Calculated properties

Mg3MoN4 (Pmn21) / r²SCAN / theoretical E_g: 3.45 eV